Simulation summary

monoclinic ZrO2 (P21/c, No. 14), lanthanum–hydrogen complex (La(Zr)–H(i)), charge +1, spin 1/2, about C1 symmetry, nucleus: Zr with 7 O at 2.01 to 2.37 Å, 2.13 Å from the atom with the most spin
functional: PBEsol on HSE06 geometries
remark: a lower, rearranged state exists; the isotropic part lacks core polarization
⁹¹Zr dipolar hyperfine term T (A∥ = a_iso + 2T): -1.56 MHz